First-principles data

According to HSE06, Ca5Al2Si2N8 in Pbcn has an electronic part of the relative permittivity (ε$_{el}$) of 4.54, a real part of the refractive index of 2.13, a birefringence of 0.029, an optical reflectivity at photon energies below E$_{g}$ of 0.130 and a high-frequency polarizability α$_{∞}$ of 28.3 Å³ per formula unit. According to r2SCAN, LaYZr$_{2}$O$_{7}$ in Imma, no. 74 (remark: has imaginary modes) has an electronic part of the relative permittivity (ε$_{el}$) of 4.41, a real part of the refractive index of 2.10, a birefringence of 0.001, an optical reflectivity at photon energies below E$_{g}$ of 0.126, a high-frequency polarizability α$_{∞}$ of 19.2 Å³ per formula unit and a highest LO frequency of the IR-active modes of 677 cm^-1.